Compound & Space group & Method & Volume [Å³ per atom] \\
\hline
KNaMg$_2$As$_2$ & P4mm & DFT-PBEsol & 24.8 \\